Computed values

We ran HSEsol on an I3RbZn(001) slab (space group C2/m, no. 12) (5.8 Å film) and found that its calculated band gap is 4.74 eV. When I4Li2Sn (space group C2/m, no. 12) is calculated with PBEsol, the calculated band gap is 1.79 eV. We ran HSE12s on a CoMnO6Y2(010) slab (space group P21/c, no. 14) (11.1 Å film) and found that its calculated band gap is 1.94 eV. When the (111) surface of Y6Al2O (space group Fm-3m) (5.5 Å film) is calculated with HISS, the calculated band gap is 0.00 eV. We ran HSE06 on NbMo2 (space group I4/mmm) and found that its calculated band gap is 0.00 eV. When ordered Cd0.8Zn0.2Se0.6S0.2Te0.2 (space group C2, no. 5) is calculated with r²SCAN, the calculated band gap is 0.92 eV. We ran HSE06 on Zr3As2 (space group Pnma) and found that its calculated band gap is 0.00 eV. We ran BEEF-vdW on AgCuFe2Pd6 (space group Cm, no. 8) and found that its calculated band gap is 0.00 eV. We ran r²SCAN on a Ca2RuZn6(0001) slab (space group P-3m1, no. 164) (17.4 Å film) and found that its calculated band gap is 0.00 eV. We ran HSE06 on PdCoIn4 (space group P4/mmm) and found that its calculated band gap is 0.00 eV. We ran r2SCAN+rVV10 on a Ga3RhSc2(10-10) slab (space group P63/mmc, no. 194) (13.6 Å film) and found that its calculated band gap is 0.00 eV. We ran evGW@r2SCAN on Mg3BeGe4P8 (space group C2) and found that its calculated band gap is 2.03 eV. We ran SCAN+rVV10 on GeHfS (space group P4/nmm, no. 129) and found that its calculated band gap is 0.00 eV. When Ca2In6Mg (space group P-3m1, no. 164) is calculated with HSE06, the calculated band gap is 0.00 eV.